DFT results

- C12H9N3O2S [P-1]: r2SCAN+rVV10 hole effective mass at 12° from the c axis 11 m₀, m_h at 7° to the (100) plane normal 31 m₀, effective hole mass at 20 degrees from the direction perpendicular to the a–c plane 46 m₀
- CaLaMnRuO6 [Pc]: r2SCAN+U effective mass of holes at 15° to the ab-plane normal 0.49 m₀, hole effective mass at 15 degrees from the crystallographic a direction 1.1 m₀, hole effective mass along b 1.3 m₀
- TlCrGe2Br8 [P-3]: r2SCAN+U+rVV10 effective mass of holes in the a–b plane 2.0 m₀, hole eff. mass (c direction) 8.5 m₀
- K₂AgAsO₄ [#82]: r2SCAN effective mass of holes in the a–b plane 7.8 m₀, hole eff. mass (c direction) 8.3 m₀
- NaLiCdTe₂ [#156]: r2SCAN+rVV10 effective mass of holes in the a–b plane 1.0 m₀, hole eff. mass (c direction) 2.1 m₀
- (H₅O₂)(BF₄) [#14]: r2SCAN+rVV10 hole eff. mass (c direction) 11 m₀, hole effective mass along b 12 m₀
- Na₂PmBiS₄ [#10]: r2SCAN hole effective mass at 9 degrees from the crystallographic a direction 0.28 m₀, effective mass of holes at 9° to the ab-plane normal 1.3 m₀, hole effective mass along b 1.6 m₀
- BiCoF₅ [#15]: r2SCAN+U hole effective mass along b 16 m₀, hole effective mass at 9 degrees from the crystallographic a direction 19 m₀, effective mass of holes at 9° to the ab-plane normal 41 m₀